DFT results

With r2SCAN+U, scaled to measurement, we obtain for magnesium selenide (Cmcm, orthorhombic) an E_em(Mn²⁺) from r²SCAN+U of 1.74 eV.
With hybrid DFT (HSE06), we obtain for La2BaO4 (P2_1/m, monoclinic) a calculated electronic band gap of 4.65 eV.
Calculations on InMgAgSe3 (Cm, monoclinic) with r2SCAN+rVV10 yield a calculated electronic band gap of 0.64 eV.
Calculations on BaSr2Ca2Si2N6 (C2/c) with DD-r2SCANH with spin-orbit coupling yield a DD-r²SCANH direct–fundamental gap difference E_g,dir − E_g of 0.12 eV.
Calculations on PtRe2C (R-3m, rhombohedral) with DFT (r2SCAN) yield a formation enthalpy of -0.05 eV per atom.
With r2SCAN+U, we obtain for WFe2CuSr6O14 (C2, monoclinic) a formation enthalpy of -2.50 eV per atom.
Calculations on the (0001) face of CuTa3C2S2 (R-3m, rhombohedral) with DFT (r2SCAN) yield a surface energy per unit area of 0.54 J/m².
With r2SCAN+rVV10, we obtain for Eu2La3Cs (P-3m1, trigonal) a formation enthalpy of 0.09 eV per atom.
Calculations on AgBO2 (Cc) with DFT (r2SCAN) yield a shear elastic modulus of 11 GPa and a modulus of elasticity in tension of 29 GPa.
Calculations on a neutral W monovacancy in W2Y2La2CaO12 (C2/m, monoclinic) with DFT (r2SCAN) yield a change in total cell magnetization due to one vacancy of 0.00 μ_B.
Calculations on Mo2MnLu2O12 (Pbcn, orthorhombic) with DFT (r2SCAN) yield a mean atomic volume of 19.1 Å^3/atom.
With DFT (r2SCAN), we obtain for the (310) face of Nb4BS4 (I4/mcm, tetragonal) a surface energy per unit area of 0.01 J/m².
With r2SCAN+rVV10, we obtain for the (001) face of Zn2Cd3HgTe2Se4 (P-4m2, tetragonal) an IP of 5.58 eV.
With DFT (r2SCAN), we obtain for the (20-3) face of Ta17C9N10 (C2/m, monoclinic) a surface energy per unit area of 1.58 J/m².
Calculations on the (100) face of In5Pt2Hf4 (P2/m, monoclinic) with DFT (r2SCAN) yield a surface energy per unit area of 1.17 J/m².
With r2SCAN+rVV10, we obtain for Mg14GeTe16 (I-42m) a net spin moment of 0.00 μB per atom.